Simulation summary

formula  space group  system  functional  remark  E$_{f}$ [eV]
ordered CdS$_{0.5}$Se$_{0.5}$  P3m1, No. 156  Se$_{\mathrm{S}}^{0}$, 36-atom supercell, elemental reference states  GGA-PBEsol  -  0.11
rutile magnesium difluoride  -  V$_{\mathrm{Mg}}^{0}$, supercell size: 24 atoms, chemical potential limit: Mg-rich  SevenNet-l3i5 (machine-learned potential)  -  12.39
TiHf$_{2}$C$_{2}$N  I4mm, No. 107  V$_{\mathrm{N}}^{0}$, 30-atom supercell, elemental reference states  RPBE  doubtful: it includes the strain energy of another functional's geometry  3.29
ordered AlAs$_{0.5}$P$_{0.5}$  P-4m2, No. 115  As$_{\mathrm{P}}^{0}$, 32-atom supercell, elemental reference states  vdW-DF-cx  doubtful: it includes the strain energy of another functional's geometry  0.22
PtSeTe  P3m1, No. 156  Se$_{\mathrm{Te}}^{0}$, 27-atom supercell, elemental reference states  PET-MAD-S 1.6 (machine-learned potential)  doubtful: it includes the strain energy of another functional's geometry  -0.04
Pd$_{2}$Si (dipalladium silicide)  P31m, No. 157  V$_{\mathrm{Si}}^{0}$ (site 2 of 2), supercell size: 27 atoms, chemical potential limit: Si-rich  GGA-PBEsol  doubtful  2.99
ScAlN2  C2/m  neutral N vacancy (next to 4 Al and 2 Sc), 32-atom cell, from the pure elements  LDA  doubtful: it includes the strain energy of another functional's geometry  4.51
ScInN2  P2/m  neutral Sc-on-In antisite (site 2 of 2), 24-atom cell, from the pure elements  MACE-MPA-0 (machine-learned potential)  -  -4.60
ordered InP$_{0.5}$As$_{0.5}$  R3m, No. 160  V$_{\mathrm{P}}^{0}$, +3% equibiaxial strain in (0001) ∥ cubic {111}, supercell size: 28 atoms, pure elemental reservoirs  SevenNet-l3i5 (machine-learned potential)  -  1.99
Ni$_{7}$Ag  Fm-3m, No. 225  Ag$_{\mathrm{Ni}}^{0}$ (next to 2 Ag and 10 Ni), supercell size: 32 atoms, chemical potential limit: Ni-rich  r²SCAN  -  -0.56
Ga2AlPAs2  Imm2  neutral P-on-Ga antisite, 30-atom cell, from the pure elements  MACE-MPA-0 (machine-learned potential)  -  1.86
Pb$_{3}$Ti$_{2}$SnO$_{9}$  Pm, No. 6  V$_{\mathrm{Pb}}^{0}$ (site 3 of 3), 30-atom supercell, elemental reference states  GGA-PBE  -  3.82
AlGa3N4  P3m1  neutral Al vacancy, 32-atom cell, from the pure elements  PET-OMat-S (machine-learned potential)  -  8.61
marcasite-type ruthenium diarsenide  -  V$_{\mathrm{As}}^{0}$, supercell size: 24 atoms, chemical potential limit: Ru-rich  GGA-PBE  doubtful: it includes the strain energy of another functional's geometry  2.57
YScSi$_{2}$O$_{7}$  C2, No. 5  O$_{\mathrm{i}}^{0}$, 33-atom supercell, elemental reference states  GGA-PBEsol  doubtful: it includes the strain energy of another functional's geometry  1.45
Ge$_{2}$Sb$_{2}$Te$_{5}$ (GST225)  Cm, No. 8  V$_{\mathrm{Sb}}^{0}$ (site 2 of 2), 36-atom supercell, elemental reference states  GGA-PBE  -  1.26